A surface Ru atom (bonded to 9 Ru, and to Cl of the adsorbate; level with the adsorbate-free surface's top heavy atom; one of 3 alike) beside reacted AlMeCl2 (split into CH3AlCl (on Ru) and Cl (on Ru)) on bare Ru(0001) (coverage 0.99 per nm²) was studied in r²SCAN on r²SCAN+rVV10 geometries (remark: other products may be lower), where its atoms-in-molecules (AIM) charge on Ru in the ground state equals 0.07 e and its net Bader charge of the core-ionized ruthenium atom, core-hole charge included equals -0.20 e.